triclinic Au4AlGa3Te8 [No. 1] was studied in mTASK, where its calculated smallest direct gap equals 1.735 eV.
Within B3LYP, CaOF [C2/m] (+3.6% biaxial strain in the (001) plane, other dimensions held) is found to have a calculated smallest direct gap of 6.302 eV.
triclinic C18H16N4O2 [No. 2] (under an applied pressure of 6 GPa) was studied in DD-RSH-CAM, where its calculated smallest direct gap equals 3.234 eV.
Within HSE06 hybrid DFT, trigonal CsKSF6 [No. 149] is found to have a calculated smallest direct gap of 5.371 eV and a median energy of optical transitions of 10.81 eV.
Within HSE06 hybrid DFT, rhombohedral AlBAs2 [No. 160] is found to have a calculated smallest direct gap of 1.425 eV.
Within HSEsol, cubic Rb3CoH6 [No. 225] (under an applied pressure of 3 GPa) is found to have a calculated smallest direct gap of 4.554 eV and a median energy of optical transitions of 9.961 eV.
orthorhombic GaBN2 [No. 39] was studied in PBE0, where its calculated smallest direct gap equals 5.421 eV.
cubic Sc2GeSe4 [No. 227] was studied in HSE06 hybrid DFT, where its calculated smallest direct gap equals 1.426 eV and its harmonic mean of the directional hole effective masses equals 0.398 mₑ.